## reaction SiH2I2* → SiH2I* + I* on Si-terminated IrSi(011) (axes b < a < c) precovered with 8.3 I per nm², surface cell area 1.57 nm²
rev-vdW-DF2 results
remark: not checked against measurements; the layer rearranges into a higher form than its reference, and a lower one may exist; an adsorbed state may be short-lived
energy change of the surface reaction, each species adsorbed on its own: 0.99 eV

## the reaction H2* → 2 H* on Ru(10-15) precovered with 3.0 tmm per nm², 1.35 nm² cell, tmm: trimethylenemethane
optB88-vdW//rev-vdW-DF2 results
remark: not checked against measurements; the search may have missed a lower arrangement of the layer
energy change of the surface reaction, each species adsorbed on its own: -0.64 eV

## CF₃CO* → CF₂CO* + F* on Rh(100)
rev-vdW-DF2 results
remark: not checked against measurements
energy change of the surface reaction, each species adsorbed on its own: -0.02 eV

## reaction Hf(CH3OH)(MeCp)2(NH2)* → Hf(MeCp)2(NH2)* + CH3OH* on Hf/N-terminated HfN(100)
optB88-vdW//rev-vdW-DF2 results
remark: this method puts whole depositions too far uphill
energy change of the surface reaction, each species adsorbed on its own: -0.32 eV

## hydroxylated α-Al2O3(0001), with 15.3 bridging OH per nm², reaction O-H* + O-AlMe2* → (O)2AlMe* + CH4 (later ligand exchange; following O-H* + AlMe3 → O-AlMe2* + CH4; the grafted Al is bonded to one O and one OH of the surface), 1.37 nm² cell
r2SCAN+rVV10 results
remark: not checked against measurements
reaction energy to the separated products at the best site found: -1.61 eV

## non-crystalline Ga₂O₃, reaction Ga-O + HCl → Ga-Cl + H-O of one molecule with one Ga-O bond, on average for 3 bonds taken as representative
r2SCAN on r2SCAN+rVV10 geometries results
remark: the same calculation in r2SCAN+rVV10 missed its lab check on reaction energies; a learned potential made the glass; the search is unsure in glasses with a metal; at some sites the attacked bond doesn't fully break; at some sites it includes a lasting rearrangement of the glass
product-state energy with the free molecule plus empty glass as the zero of energy (negative = more stable): 0.97 eV

## elementary step Ir(cyclo[C(CH₂)CHCHCHCH])(ads) → Ir(ads) + cyclo[C(CH₂)CHCHCHCH](ads) on the Ir(100) surface
RPBE//rev-vdW-DF2 results
remark: this method puts whole depositions too far uphill; an adsorbate's ring lies on the surface, and has nearly left its metal
energy change of the surface reaction, each species adsorbed on its own: 0.00 eV

## reaction Co(tmeda)Cl2* → Co(CH3N(CH2)CH2CH2N(CH3)CH3)Cl2* + H* on Si-terminated CoSi2(111), tmeda: tetramethylethylenediamine
r2SCAN+rVV10//rev-vdW-DF2 results
remark: this method puts whole depositions too far uphill
energy change of the surface reaction, each species adsorbed on its own: 0.46 eV

## dissociation of adsorbed SiH₂F₂ into adsorbed SiHF₂ and H on the Si/Ti-terminated Ti₅Si₃(0001) surface
RPBE//rev-vdW-DF2 results
remark: not checked against measurements; the program warned about an electronic state
energy change of the surface reaction, each species adsorbed on its own: -0.81 eV

## Ge(100) 2×1 with both atoms of every dimer bearing one H, etch step (*Ge)GeBr3 + Br(g) → *Ge• + GeBr4(g) (Br• breaking the last Ge-Ge back bond; once the site has reacted with 2 HBr), 1.28 nm² surface cell
rev-vdW-DF2//r2SCAN+rVV10 results
remark: not checked against measurements; a structure isn't fully relaxed; without the halogen atom's spin-orbit coupling
overall reaction energy, separated reactants to separated products: -1.15 eV

## decomposition of *CH₃OH to *CH₃ and *OH on CH₂CHCH₂-modified Mo(110) (CH₂CHCH₂ coverage 2.7 nm⁻²), surface cell area 1.12 nm²
r2SCAN+rVV10//rev-vdW-DF2 results
remark: not checked against measurements
energy change of the surface reaction, each species adsorbed on its own: -1.93 eV

## Al(CH₃)₃* → Al(CH₃)₂* + CH₃* on the Al/Cu-terminated η2-CuAl(001) surface, indexed with b < c < a
RPBE//rev-vdW-DF2 results
remark: this method puts whole depositions too far uphill
energy change of the surface reaction, each species adsorbed on its own: -0.28 eV